{"formula": "monoclinic HfO₂", "sg": "P2₁/c", "case": "titanium–barium complex (Ti_Hf–Ba_Hf), in the q = -2 charge state", "xc": "r²SCAN", "remark": "such values missed their lab check, which had only other elements", "initial-state Hf 4f core-level binding energy shift relative to the pristine crystal for an atom 3.0 Å from the defect center [eV]": -0.38}
{"formula": "ordered Hf₀.₅Zr₀.₅O₂", "sg": "Pc", "case": "yttrium–lanthanum complex (Y_Zr–La_Zr), polar orthorhombic phase, alternating Hf/Zr (001) layers, charge state 0", "xc": "r²SCAN", "remark": "such values missed their lab check, which had only other elements", "initial-state Hf 4f core-level binding energy shift relative to the pristine crystal for an atom 4.7 Å from the defect center [eV]": 0.26}